Calculated properties

gaseous AsCl2Br by PBE0-D3(BJ) => As-Cl bond length (central atom to ligand) 2.170 Å, As-Br bond length (central atom to ligand) 2.329 Å, IAO atomic charge at the As centre 0.75 e, q_Bader(As), central atom 1.28 e
zinc-blende gallium monoarsenide (F-43m, no. 216), As vacancy, total magnetic moment 0 μB for q = +3 and 1 μB for q = +2 by HSE (remark: one charge is never the lowest (negative U); such values missed their lab check) => relaxation energy in charge state +3, from the equilibrium geometry of charge state +2 0.45 eV, Huang-Rhys parameter for charge state +3, from the relaxed geometry of charge state +2 35, effective harmonic phonon energy of the q = +3 potential energy curve in the +3/+2 configuration coordinate diagram 12 meV, relaxation energy in charge state +2, from the equilibrium geometry of charge state +3 0.34 eV, Huang-Rhys parameter for charge state +2, from the relaxed geometry of charge state +3 29, effective harmonic phonon energy of the q = +2 potential energy curve in the +3/+2 configuration coordinate diagram 11 meV